{"compound": "orthorhombic Ge2O3", "space_group": "Cmcm", "method": "rev-vdW-DF2", "crystal density [g/cm^3]": 5.470, "mean NN distance [Å]": 1.962, "unit-cell parameter a [Å]": 2.883, "b-axis lattice constant [Å]": 10.71, "c-axis lattice parameter [Å]": 7.600, "average distance from the Ge site to its first coordination shell [Å]": 2.292}
{"compound": "rhombohedral NiPd", "space_group": "R-3m", "system": "under uniaxial strain of -1.5% in the [11-20] direction", "method": "DFT-PBEsol", "density of states within about 0.2 eV of the Fermi energy [states/eV per atom]": 1.677, "average v_F [10⁵ m/s]": 2.800, "electron spin polarization in an energy window around E_F [%]": -78.18, "largest on-site spin moment [μB]": 0.851}
{"compound": "orthorhombic BaO6SrTi2", "space_group": "Amm2", "system": "under biaxial strain of -2.4% in the (001) plane", "method": "SevenNet-l3i5+D3(BJ) (machine-learned potential)", "strain energy [meV/atom]": 15.55, "mean in-plane stress (negative in compression) [GPa]": -8.471}
{"compound": "monoclinic Co2PdSi2V", "space_group": "P2_1/m", "method": "DFT-PBEsol", "volume per atom [Å^3/atom]": 11.9}
{"compound": "trigonal AlGaInP3", "space_group": "P3m1", "system": "P3m1 atomic arrangement with 0% mixed pairs", "method": "MACE-MPA-0 (machine-learned potential)", "volume per atom [Å^3/atom]": 22.7}
{"compound": "monoclinic PtS2Se2Ti", "space_group": "P2/m", "method": "PBE+D3(BJ)", "E_f [eV/atom]": -0.75}
{"compound": "orthorhombic Se2Si", "space_group": "Ibam", "method": "PBE+D3(BJ)", "total (electronic + ionic) dielectric constant": 7.0}
{"compound": "orthorhombic Sb2Se3", "space_group": "Pnma", "system": "under biaxial strain of +0.75% in the (100) plane", "method": "PBE+D3(BJ)", "distance from Se to its farthest first-shell neighbor [Å]": 2.799, "lattice strain Δd/d_0 of the (100) planes [%]": -0.676}